First-principles data

The (111) surface of Mo3Ni (Pm-3n) (no spin) was studied in DFT (r2SCAN), where its surface energy equals 2.9 J/m².

The (100) facet of Au2TlBi2 (No. 129) was studied in r2SCAN+rVV10, where its surface energy equals 0.4 J/m².

The (001) facet of ScPdPt6 (No. 123) was studied in DFT (r2SCAN), where its surface energy equals 1.8 J/m².

The (11-20) facet of Ni2Ta9S6 (No. 189) (spin polarisation off) was studied in DFT (r2SCAN), where its surface energy equals 1.4 J/m².

The (001) surface of Cu3In3O8 (P21/c) was studied in DFT (r2SCAN), where its surface energy equals 0.9 J/m².

The (001) facet of BaHf4N6 (No. 63) was studied in DFT (r2SCAN), where its surface energy equals 1.4 J/m².

Within r2SCAN+rVV10, the (010) surface of Eu (Cmme) is found to have a surface energy of 0.7 J/m².

Within r2SCAN+rVV10, the (001) facet of La5Sb4S (No. 87) is found to have a surface energy of 0.7 J/m².

The (221) facet of CaPd4As2 (No. 136) was studied in DFT (r2SCAN), where its surface energy equals 1.1 J/m².

The (11-22) facet of Hf3Ti2Ge3 (No. 193) was studied in DFT (r2SCAN), where its surface energy equals 2.0 J/m².

The (211) facet of NbOs (No. 221) was studied in DFT (r2SCAN), where its surface energy equals 2.2 J/m².

The (010) surface of NiGa7Al24N32 (Cm) was studied in DFT (r2SCAN), where its surface energy equals 2.4 J/m².

Within RPBE, the (10-3) facet of Pd5Se4 (No. 14) is found to have a surface energy of 0.3 J/m².

The (102) facet of HfAl (No. 62) was studied in DFT (r2SCAN), where its surface energy equals 1.9 J/m².

Within r2SCAN+rVV10, the (010) facet of ZnInON (No. 29) is found to have a surface energy of 1.1 J/m².

Within DFT (r2SCAN), the (301) surface of Fe4Pd5 (I4/mmm) is found to have a surface energy of 1.6 J/m².

Within DFT (r2SCAN), the (112) facet of Mn6AlGe (No. 12) is found to have a surface energy of 1.4 J/m².

The (331) surface of Ba2CoWO6 (Fm-3m) was studied in DFT (r2SCAN) (remark: may be polar), where its surface energy equals 1.1 J/m².

Within r2SCAN+rVV10, the (311) facet of europium monoxide (No. 225) is found to have a surface energy of 1.2 J/m².

The (001) facet of gadolinium aluminate perovskite (No. 62) was studied in DFT (r2SCAN), where its surface energy equals 1.8 J/m².

The (001) facet of YInS3 (No. 11) was studied in DFT (r2SCAN), where its surface energy equals 0.1 J/m².

Within DFT (r2SCAN), the (01-1) facet of Mg4Ti5MoO16 (No. 1) (remark: may be polar) is found to have a surface energy of 1.2 J/m².

Within DFT (r2SCAN), the (11-20) facet of Mg3InGaO6 (No. 160) is found to have a surface energy of 1.3 J/m².

The (101) facet of Pb3SiO5 (No. 4) was studied in DFT (r2SCAN), where its surface energy equals 0.3 J/m².

Within DFT (r2SCAN), the (20-25) facet of Nb3N2 (No. 167) is found to have a surface energy of 2.7 J/m².

Within DFT (PBEsol), the (10-14) facet of SrCu4As2 (No. 166) is found to have a surface energy of 0.8 J/m².

The (10-17) surface of Mg2InSbO6 (R3) was studied in DFT (r2SCAN) (remark: may be polar), where its surface energy equals 1.6 J/m².

Within DFT (r2SCAN), the (10-10) facet of DyPt4In4 (No. 194) is found to have a surface energy of 1.2 J/m².

The (010) facet of LaRhIn2 (No. 63) was studied in DFT (r2SCAN), where its surface energy equals 0.9 J/m².

The (102) facet of MgGa2SnN4 (No. 82) was studied in DFT (r2SCAN), where its surface energy equals 1.9 J/m².

Within r2SCAN+rVV10, the (010) facet of In7RhSe20 (No. 1) is found to have a surface energy of 0.2 J/m².

Within DFT (r2SCAN), the (001) facet of LaCuS2 (No. 14) is found to have a surface energy of 0.6 J/m².